DFT results

## BaCuGaGe<sub>2</sub> (I-4m2)
AM05 results
remark: doubtful: it includes the strain energy of another functional's geometry
formation energy: -0.37 eV/atom

## cesium triiodide (R-3m)
MACE-MPA-0 (machine-learned potential) results
formation energy: -0.99 eV/atom
observed: CsI3 (orthorhombic, Pnma): formation enthalpy -361 kJ/mol, or -0.935 eV/atom

## Ti<sub>4</sub>Pd (I4/mmm)
OFR2 results
formation energy: -0.23 eV/atom

## ordered SrMgAgSi<sub>1.5</sub>Ge<sub>0.5</sub> (C2)
rev-vdW-DF2 results
remark: doubtful: it includes the strain energy of another functional's geometry
formation energy: -0.40 eV/atom

## CsRbTlInTe<sub>2</sub> (Pm)
HSE06 results
formation energy: -0.69 eV/atom

## SnZrGe2O7 (C2)
MACE-MPA-0 (machine-learned potential) results
formation energy: -2.18 eV/atom

## Zr<sub>2</sub>TiS<sub>3</sub>Se<sub>3</sub> (R3)
MS-B86bl results
remark: doubtful: it includes the strain energy of another functional's geometry
formation energy: -1.34 eV/atom

## Ru3InSi2 (P4/mmm)
PBEsol results
formation energy: -0.49 eV/atom

## CaMg<sub>3</sub>O<sub>2</sub>S<sub>2</sub> (C2)
r2SCAN-L results
remark: doubtful: it includes the strain energy of another functional's geometry
formation energy: -2.22 eV/atom

## RbLiHfF<sub>6</sub> (P312)
SCAN+rVV10 results
formation energy: -3.74 eV/atom

## BaAuCuGe<sub>2</sub> (I-4m2)
PBEsol results
formation energy: -0.44 eV/atom

## lithium orthotantalate (C2/m)
BLYP results
formation energy: -2.65 eV/atom

## BeCdSi<sub>2</sub>P<sub>4</sub> (I-4)
HSE06 results
formation energy: -0.30 eV/atom

## ZnPb<sub>2</sub>Br<sub>5</sub>Cl (Cm)
r2SCAN+D3(BJ) results
remark: doubtful: it includes the strain energy of another functional's geometry
formation energy: -1.23 eV/atom

## ordered Ba<sub>2.5</sub>Ca<sub>0.5</sub>SiO (Imm2)
r²SCAN results
formation energy: -1.42 eV/atom

## TiW<sub>2</sub>MoSi<sub>8</sub> (Cmmm)
r2SCAN+SOC results
formation energy: -0.36 eV/atom